## Ag1 Al1 F6 Tl2 (Fm-3m)
HSE06 results
calculated band-gap energy: 5.02 eV

## Ba2 Ge1 Hg1 (Fm-3m)
r2SCAN results
calculated band-gap energy: 0.00 eV